Crystal  Symmetry  Case  Method  Average outward relaxation of the first-neighbor shell around the defect [Å]  Largest atomic shift in the host crystal [Å]
Ge2SbAsTe5  P3m1  neutral Te vacancy (next to 3 As), 36-atom cell  rev-vdW-DF2  -0.009  0.306
Co4GeSi3  R3, no. 146  neutral Co on the Ge site (Co_{Ge}), 32-atom simulation cell  GGA-PBEsol  -0.027  0.090